Calculations on TiGaB [P-6m2, hexagonal] with PET-OMat-S (machine-learned potential) (remark: doubtful: the cell and its end members may not have kept one structure) yield a mixing enthalpy with respect to P6/mmm TiB2 and P6/mmm TiGa2 of 406.7 meV per atom. With PBEsol, we obtain for Ti2Ga3B [Imm2, orthorhombic] (remark: doubtful: the cell and its end members may not have kept one structure) a mixing enthalpy with respect to P6/mmm TiB2 and P6/mmm TiGa2 of 311.3 meV per atom.